kieserite-type MgSeO4·H2O (space group C2/c) was studied in r2SCAN, where its STH level depth equals 2.23 eV and its hole self-trapping energy equals 0.74 eV.
Ca3GeO4Cl2 (space group Pnma) was studied in r2SCAN, where its STH level depth equals 3.01 eV and its hole self-trapping energy equals 1.07 eV.
MgCd5As2Cl6 (space group P-3m1) was studied in r2SCAN+rVV10, where its STH level depth equals 1.08 eV and its hole self-trapping energy equals 0.45 eV.
Within r2SCAN+rVV10, Y2BrF5 (space group P21/c) is found to have a STH level depth of 2.44 eV and a hole self-trapping energy of 0.89 eV.
SrBr2 (space group Pnma) was studied in r2SCAN+rVV10, where its STH level depth equals 2.22 eV, its hole self-trapping energy equals 0.67 eV and its hole polaron migration barrier equals 0.36 eV.
K4Ti2(PO4)F9 (space group P2_1/c) was studied in r2SCAN, where its STH level depth equals 3.10 eV, its hole self-trapping energy equals 1.48 eV and its hole polaron migration barrier equals 0.55 eV.